Simulation summary

[optPBE-vdW] PtPd₂Te₆ (R3̄, #148) (remark: doubtful: it includes the strain energy of another functional's geometry): formation energy = -0.31 eV per atom
[GGA-PBEsol] AuAlS₂ (R3̄m, #166): formation energy = -0.75 eV per atom
[PET-OMat-S (machine-learned potential)] Ca₄PtAu (P4/mmm, #123): formation energy = -0.67 eV per atom
[DFT-LDA] Ga3Al2N2Sb3 (Cm): formation energy = -0.13 eV per atom
[HSE] NbTi₂Te₅Se (Cm, #8) (remark: doubtful: it includes the strain energy of another functional's geometry): formation energy = -0.79 eV per atom
[DFT-LDA] V₄Fe₅Ga (P4/mmm, #123) (remark: doubtful: it includes the strain energy of another functional's geometry): formation energy = -0.25 eV per atom
[MACE-MPA-0 (machine-learned potential)] Au₂GeO₃ (Cc, #9) (remark: doubtful: it relaxed to a cell whose proportions differ from the given one's by over 8%): formation energy = -0.73 eV per atom
[MACE-MPA-0 (machine-learned potential)] PuPt₂Si₂ (P4/nmm, #129) (remark: not the ground state): formation energy = -0.95 eV per atom
[revTPSS] TaNb₂MoAs₈ (Pm, #6) (remark: doubtful: it includes the strain energy of another functional's geometry): formation energy = -0.51 eV per atom
[r²SCAN] BaCuAs (I4₁md, #109): formation energy = -0.87 eV per atom
[vdW-DF-cx] Mg₆Sn₂O (P3̄m1, #164) (remark: doubtful: it includes the strain energy of another functional's geometry): formation energy = -0.70 eV per atom
[DFT-LDA] NbRh3 (Pm-3m) (remark: doubtful: it includes the strain energy of another functional's geometry): formation energy = -0.51 eV per atom
[r²SCAN] Ba₄Ag₈SnBiAs₆ (I4̄2m, #121): formation energy = -0.55 eV per atom
[r²SCAN] ordered Mg₀.₇₅Zn₀.₂₅HfN₂ (C2, #5): formation energy = -1.46 eV per atom
[rVV10] ZrSnS₄ (Pmc2₁, #26): formation energy = -1.03 eV per atom
[GGA-PBEsol] Zr₃RhN (Cmcm, #63): formation energy = -1.16 eV per atom
[r²SCAN+D3(BJ)] Te₂BiAsCl₂ (Cm, #8): formation energy = -0.55 eV per atom
[r²SCAN] Sc3Ru2Ni (P4/mmm): formation energy = -0.61 eV per atom
[r²SCAN+SOC] Ti5Mo (P-1): formation energy = -0.02 eV per atom
[GGA-PBEsol] Ag₂PbSnCl₆ (R3, #146): formation energy = -0.84 eV per atom
[HSE] Sc₂AlP₃ (C222, #21): formation energy = -0.94 eV per atom
[HSE] rhombohedral Ni₃Se₂ (remark: doubtful: it includes the strain energy of another functional's geometry): formation energy = -0.30 eV per atom [expt.: formation enthalpy = -179.5 kJ/mol (298.15 K, direct reaction calorimetry)]
[r²SCAN] IrGeSe (P2₁, #4): formation energy = -0.46 eV per atom
[rMS-RPBEl] LaPdSn2 (Cmcm) (remark: doubtful: it includes the strain energy of another functional's geometry): formation energy = -0.88 eV per atom